{"formula": "reaction Ru(cymene)(tmm)* → Ru(cyclo[C(CH(CH3)2)CHCHC(CH2)CHCH])(tmm)* + H* on Ru(0001)", "case": "cymene: p-cymene, tmm: trimethylenemethane", "xc": "harmonic transition-state theory on RPBE//rev-vdW-DF2", "log10 of the reverse reaction rate per site in s⁻¹ at unit coverages and 300 °C": -10.6, "log10 of the reactive sticking probability at 300 °C": -16.5}
{"formula": "surface reaction SiClN(C(CH3)(NCH3))(CH3)(ads) → Me-amd(ads) + SiCl(ads) on RhSi(011) (MnP structure, Si termination, b < a < c)", "case": "Me-amd: N,N'-dimethylacetamidinate", "xc": "harmonic transition-state theory on RPBE//rev-vdW-DF2", "remark": "a lower minimum than the products' lies just after the saddle", "log10 of the reverse reaction rate per site in s⁻¹ at unit coverages and 300 °C": 7.1}
{"formula": "Si2Cl6(ads) → SiCl2SiCl3(ads) + Cl(ads) on Si-terminated PtSi(011) (axes b < a < c)", "xc": "harmonic transition-state theory on RPBE//rev-vdW-DF2", "log10 of the reverse reaction rate per site in s⁻¹ at unit coverages and 300 °C": -6.5, "log10 of the reactive sticking probability at 300 °C": -15.4}
{"formula": "fragmentation of the cyclic adsorbate C(CH2CH3)(SiI2)CHCHCHCH into ethyl-Cp and SiI2 adspecies on the nickel/silicon-terminated (111) facet of NiSi", "xc": "harmonic transition-state theory on RPBE//rev-vdW-DF2", "remark": "the surface itself rearranges; a bond is so stretched that an adsorbate may be little more than its pieces", "log10 of the reverse reaction rate per site in s⁻¹ at unit coverages and 300 °C": 1.5}
{"formula": "Zn(C2H5)Cl* dissociation to Zn(C2H5)* + Cl* at the (110) surface of molybdenum", "xc": "harmonic transition-state theory on RPBE//rev-vdW-DF2", "remark": "no saddle, as the path falls straight to the products; a reactant or product has no intact minimum", "log10 of the reverse reaction rate per site in s⁻¹ at unit coverages and 300 °C": 3.2}
{"formula": "CH3C* dissociation to CH3* and C* over Si-terminated tetragonal MoSi2 (112)", "xc": "harmonic transition-state theory on optB88-vdW//rev-vdW-DF2", "remark": "the same calculation in rev-vdW-DF2 missed its lab check on barriers; the surface itself rearranges", "log10 of the reverse reaction rate per site in s⁻¹ at unit coverages and 300 °C": -3.7}
{"formula": "the reaction cyclo[CH2CH2CH2CH2CH2CH2CH2CH2]* → cyclo[CH2CH2CH2CH2CH2CH2CH2CH]* + H* on Rh(111)", "xc": "harmonic transition-state theory on RPBE//rev-vdW-DF2", "log10 of the reverse reaction rate per site in s⁻¹ at unit coverages and 300 °C": 10.4, "log10 of the reactive sticking probability at 300 °C": -14.9}
{"formula": "formation of MoO2N* and HBr* from MoO2(HBr)N* on the Mo/N-terminated (001) facet of β-phase Mo2N", "xc": "harmonic transition-state theory on rev-vdW-DF2", "remark": "this method missed its lab check on barriers; only an estimate, as no saddle converged; a reactant or product has no intact minimum", "log10 of the reverse reaction rate per site in s⁻¹ at unit coverages and 300 °C": 10.9}
{"formula": "the reaction SiH3I* → SiH2I* + H* on Ru/Si-terminated CsCl-type RuSi(110)", "xc": "harmonic transition-state theory on optB88-vdW//rev-vdW-DF2", "remark": "the same calculation in rev-vdW-DF2 missed its lab check on barriers; it probably has a faster way to split", "log10 of the reverse reaction rate per site in s⁻¹ at unit coverages and 300 °C": 8.8, "log10 of the reactive sticking probability at 300 °C": 0.0}
{"formula": "the reaction Ta(CO)* → Ta* + CO* on Si-terminated TaSi2(10-12)", "xc": "harmonic transition-state theory on r2SCAN+rVV10//rev-vdW-DF2", "remark": "the same calculation in rev-vdW-DF2 missed its lab check on barriers", "log10 of the reverse reaction rate per site in s⁻¹ at unit coverages and 300 °C": 9.2}
{"formula": "cyclo[CH(SiI2)CHCHCHCH]* → Cp* + SiI2* on Ni-terminated δ-Ni2Si(100) (* = adsorbed, axes b < a < c)", "xc": "harmonic transition-state theory on RPBE//rev-vdW-DF2", "remark": "a bond is so stretched that an adsorbate may be little more than its pieces", "log10 of the reverse reaction rate per site in s⁻¹ at unit coverages and 300 °C": 2.1}
{"formula": "TaCl* + H* → Ta* + HCl* on the aluminum-terminated (110) surface of Al3Ta", "xc": "harmonic transition-state theory on r2SCAN+rVV10//rev-vdW-DF2", "remark": "the same calculation in rev-vdW-DF2 missed its lab check on barriers", "log10 of the reverse reaction rate per site in s⁻¹ at unit coverages and 300 °C": 12.2}
{"formula": "reaction SiH2Cl2* → SiH2Cl* + Cl* on Co/Si-terminated CoSi(100) precovered with 8.5 Cl per nm²", "case": "surface cell area 1.17 nm²", "xc": "harmonic transition-state theory on r2SCAN+rVV10//rev-vdW-DF2", "remark": "the same calculation in rev-vdW-DF2 missed its lab check on clean surfaces' barriers; the surface itself rearranges; the layer rearranges into a higher form than its reference, and a lower one may exist; the slab's lower magnetic state isn't used", "log10 of the reverse reaction rate per site in s⁻¹ at unit coverages and 300 °C": 4.7}
{"formula": "Langmuir–Hinshelwood step Zn(C2H5)* + IrCl3* → Zn(C2H5)Cl* + IrCl2* on Ir(111)", "xc": "harmonic transition-state theory on r2SCAN+rVV10//rev-vdW-DF2", "remark": "the same calculation in rev-vdW-DF2 missed its lab check on barriers; a bond is so stretched that an adsorbate may be little more than its pieces", "log10 of the reverse reaction rate per site in s⁻¹ at unit coverages and 300 °C": 4.7}
{"formula": "elementary step AlClI3* + * → AlI3* + Cl* on θ-CuAl2(001) with Al termination", "xc": "harmonic transition-state theory on optB88-vdW//rev-vdW-DF2", "remark": "the same calculation in rev-vdW-DF2 missed its lab check on barriers; no saddle was found on the path", "log10 of the reverse reaction rate per site in s⁻¹ at unit coverages and 300 °C": 10.4}
{"formula": "Si2H6(ads) → SiH3SiH2(ads) + H(ads) on C54-TiSi2(131) (Si/Ti termination, a < b < c)", "xc": "harmonic transition-state theory on rev-vdW-DF2", "remark": "this method missed its lab check on barriers; an adsorbate has partly split", "log10 of the reverse reaction rate per site in s⁻¹ at unit coverages and 300 °C": 7.9}
{"formula": "the reaction NbI2* → NbI* + I* on Si-terminated NbSi2(10-12)", "xc": "harmonic transition-state theory on rev-vdW-DF2", "remark": "this method missed its lab check on barriers", "log10 of the reverse reaction rate per site in s⁻¹ at unit coverages and 300 °C": 10.3}
{"formula": "reaction Sc(CH3CH(CH2)CH3)Cp2* + H* → ScCp2* + CH3CH(CH3)CH3* on Al/Sc-terminated Al3Sc(111)", "xc": "harmonic transition-state theory on rev-vdW-DF2", "remark": "this method missed its lab check on barriers", "log10 of the reverse reaction rate per site in s⁻¹ at unit coverages and 300 °C": -3.0}
{"formula": "elementary step Al(CH3)2Cl* + * → Al(CH3)Cl* + CH3* on Ni(111)", "xc": "harmonic transition-state theory on rev-vdW-DF2", "remark": "this method missed its lab check on barriers; it probably has a faster way to split", "log10 of the reverse reaction rate per site in s⁻¹ at unit coverages and 300 °C": 8.5, "log10 of the reactive sticking probability at 300 °C": 0.0}
{"formula": "dissociation of Ta(NH2)F5* into Ta(NH2)F4* and F* on N-terminated ε-TaN(10-11)", "xc": "harmonic transition-state theory on optB88-vdW//rev-vdW-DF2", "remark": "the same calculation in rev-vdW-DF2 missed its lab check on barriers; the path may not begin at the reactant's pose; the saddle is mainly another motion than the bond's breaking", "log10 of the reverse reaction rate per site in s⁻¹ at unit coverages and 300 °C": -2.4}
{"formula": "reaction TiCpCl2* + AlH(CH3)2Cl* → Ti(CH3)CpCl2* + AlH(CH3)Cl* on Al-terminated γ-TiAl(110)", "xc": "harmonic transition-state theory on RPBE//rev-vdW-DF2", "remark": "the barrier may be far too high, as the path may not begin at the reactant's lowest pose; only an estimate, as no saddle converged; further bonds break past the saddle", "log10 of the reverse reaction rate per site in s⁻¹ at unit coverages and 300 °C": 2.3}
{"formula": "the reaction WO2I* → WO2* + I* on Si-terminated tetragonal WSi2(112)", "xc": "harmonic transition-state theory on optB88-vdW//rev-vdW-DF2", "remark": "the same calculation in rev-vdW-DF2 missed its lab check on barriers; the surface itself rearranges", "log10 of the reverse reaction rate per site in s⁻¹ at unit coverages and 300 °C": 11.1}
{"formula": "the reaction Al(CH2CHCH2)(C2H5)2* → Al(CH2CHCH2)(C2H5)* + C2H5* on Al/Co-terminated CoAl(110)", "xc": "harmonic transition-state theory on optB88-vdW//rev-vdW-DF2", "remark": "the same calculation in rev-vdW-DF2 missed its lab check on barriers; close to its periodic image, so may depend on the cell's size; the barrier may be far too high, as the path may not begin at the reactant's lowest pose; the path may not begin at the reactant's pose", "log10 of the reverse reaction rate per site in s⁻¹ at unit coverages and 300 °C": 6.2, "log10 of the reactive sticking probability at 300 °C": 0.0}
{"formula": "surface reaction SiI3N(C(CH3)(NCH3))(CH3)(ads) → Me-amd(ads) + SiI3(ads) on NiSi2(111) (Si termination)", "case": "Me-amd: N,N'-dimethylacetamidinate", "xc": "harmonic transition-state theory on rev-vdW-DF2", "remark": "this method missed its lab check on barriers; only an estimate, as no saddle converged", "log10 of the reverse reaction rate per site in s⁻¹ at unit coverages and 300 °C": -0.5, "log10 of the reactive sticking probability at 300 °C": -1.8}